Calculated properties

* Gd2Mo3O12 (C2/c): Boltzmann equation in the hybrid HSE06 share of the lattice thermal conductivity that is tunnelling between modes in HSE06 at 300 K 24.45 %, mean width of the phonons, as a share of their frequency, in HSE06 at 300 K 3.2 %
* ZB gallium monoarsenide: Boltzmann equation in the hybrid HSE06 share of the lattice thermal conductivity that is tunnelling between modes in HSE06 at 300 K 0.28 %, ratio of the best direction's lattice thermal conductivity to the worst's at 300 K by the Boltzmann equation in HSE06 1.00, lattice thermal conductivity in its worst direction at 300 K by the Boltzmann equation in HSE06 45.05 W/(m K), mean width of the phonons, as a share of their frequency, in HSE06 at 300 K 0.5 %, mean lattice thermal conductivity at 300 K by the Boltzmann equation in HSE06 45.05 W/(m K); vs expt.: thermal conductivity 46 W/(m K) (high resistivity)
* Cu₃ZnV₄O₁₄ (P1, #1): Boltzmann equation in the hybrid HSE06 share of the lattice thermal conductivity that is tunnelling between modes in HSE06 at 300 K 33.29 %, mean width of the phonons, as a share of their frequency, in HSE06 at 300 K 4.0 %
* TmCuTe₂ (P3m1, #156): Boltzmann equation in the hybrid HSE06 share of the lattice thermal conductivity that is tunnelling between modes in HSE06 at 300 K 3.03 %, ratio of the best direction's lattice thermal conductivity to the worst's at 300 K by the Boltzmann equation in HSE06 1.25, lattice thermal conductivity in its worst direction at 300 K by the Boltzmann equation in HSE06 2.34 W/(m K), mean width of the phonons, as a share of their frequency, in HSE06 at 300 K 2.9 %, mean lattice thermal conductivity at 300 K by the Boltzmann equation in HSE06 2.73 W/(m K)
* Cu₂MgGeTe₄ (I4̄2m, #121): Boltzmann equation in the hybrid HSE06 share of the lattice thermal conductivity that is tunnelling between modes in HSE06 at 300 K 1.31 %, ratio of the best direction's lattice thermal conductivity to the worst's at 300 K by the Boltzmann equation in HSE06 1.22, lattice thermal conductivity in its worst direction at 300 K by the Boltzmann equation in HSE06 4.92 W/(m K), mean width of the phonons, as a share of their frequency, in HSE06 at 300 K 1.4 %, mean lattice thermal conductivity at 300 K by the Boltzmann equation in HSE06 5.66 W/(m K)
* cupric iodate (Cu(IO₃)₂) (P2₁, #4): Boltzmann equation in the hybrid HSE06 share of the lattice thermal conductivity that is tunnelling between modes in HSE06 at 300 K 24.7 %, mean width of the phonons, as a share of their frequency, in HSE06 at 300 K 3.8 %
* NdBiO₂Cl₂ (P4mm, #99): Boltzmann equation in the hybrid HSE06 share of the lattice thermal conductivity that is tunnelling between modes in HSE06 at 300 K 5.59 %, ratio of the best direction's lattice thermal conductivity to the worst's at 300 K by the Boltzmann equation in HSE06 3.65, lattice thermal conductivity in its worst direction at 300 K by the Boltzmann equation in HSE06 1.02 W/(m K), mean width of the phonons, as a share of their frequency, in HSE06 at 300 K 2.8 %, mean lattice thermal conductivity at 300 K by the Boltzmann equation in HSE06 2.82 W/(m K)
* kesterite Ag₂ZnGeS₄ (I4̄, #82): Boltzmann equation in the hybrid HSE06 share of the lattice thermal conductivity that is tunnelling between modes in HSE06 at 300 K 10.21 %, ratio of the best direction's lattice thermal conductivity to the worst's at 300 K by the Boltzmann equation in HSE06 1.14, lattice thermal conductivity in its worst direction at 300 K by the Boltzmann equation in HSE06 1.02 W/(m K), mean width of the phonons, as a share of their frequency, in HSE06 at 300 K 4.0 %, mean lattice thermal conductivity at 300 K by the Boltzmann equation in HSE06 1.11 W/(m K)
* ErZnAsO (P4/nmm, #129): Boltzmann equation in the hybrid HSE06 share of the lattice thermal conductivity that is tunnelling between modes in HSE06 at 300 K 2.47 %, ratio of the best direction's lattice thermal conductivity to the worst's at 300 K by the Boltzmann equation in HSE06 2.87, lattice thermal conductivity in its worst direction at 300 K by the Boltzmann equation in HSE06 2.42 W/(m K), mean width of the phonons, as a share of their frequency, in HSE06 at 300 K 2.4 %, mean lattice thermal conductivity at 300 K by the Boltzmann equation in HSE06 5.44 W/(m K)
* AgCuHgGeTe4 (I-4): Boltzmann equation in the hybrid HSE06 share of the lattice thermal conductivity that is tunnelling between modes in HSE06 at 300 K 5.10 %, mean width of the phonons, as a share of their frequency, in HSE06 at 300 K 4.2 %
* CuHg₂InSe₄ (Cm, #8): Boltzmann equation in the hybrid HSE06 share of the lattice thermal conductivity that is tunnelling between modes in HSE06 at 300 K 11.48 %, mean width of the phonons, as a share of their frequency, in HSE06 at 300 K 6.6 %
* Mg₂InN (P6₃/mmc, #194): Boltzmann equation in the hybrid HSE06 share of the lattice thermal conductivity that is tunnelling between modes in HSE06 at 300 K 1.00 %, mean width of the phonons, as a share of their frequency, in HSE06 at 300 K 3.8 %
* CaSi₂O₅ (Pbam, #55): Boltzmann equation in the hybrid HSE06 share of the lattice thermal conductivity that is tunnelling between modes in HSE06 at 300 K 4.90 %, ratio of the best direction's lattice thermal conductivity to the worst's at 300 K by the Boltzmann equation in HSE06 1.60, lattice thermal conductivity in its worst direction at 300 K by the Boltzmann equation in HSE06 11.96 W/(m K), mean width of the phonons, as a share of their frequency, in HSE06 at 300 K 1.0 %, mean lattice thermal conductivity at 300 K by the Boltzmann equation in HSE06 15.27 W/(m K)
* lithium metagermanate (Li₂GeO₃) (Cmc2₁, #36): Boltzmann equation in the hybrid HSE06 share of the lattice thermal conductivity that is tunnelling between modes in HSE06 at 300 K 3.72 %, ratio of the best direction's lattice thermal conductivity to the worst's at 300 K by the Boltzmann equation in HSE06 1.80, lattice thermal conductivity in its worst direction at 300 K by the Boltzmann equation in HSE06 7.86 W/(m K), mean width of the phonons, as a share of their frequency, in HSE06 at 300 K 1.8 %, mean lattice thermal conductivity at 300 K by the Boltzmann equation in HSE06 10.63 W/(m K)
* CuCd₂(PO₄)₂ (P1̄, #2): Boltzmann equation in the hybrid HSE06 share of the lattice thermal conductivity that is tunnelling between modes in HSE06 at 300 K 5.78 %, mean width of the phonons, as a share of their frequency, in HSE06 at 300 K 2.4 %
* ScMo₂O₆ (P2₁, #4): Boltzmann equation in the hybrid HSE06 share of the lattice thermal conductivity that is tunnelling between modes in HSE06 at 300 K 6.57 %, mean width of the phonons, as a share of their frequency, in HSE06 at 300 K 1.9 %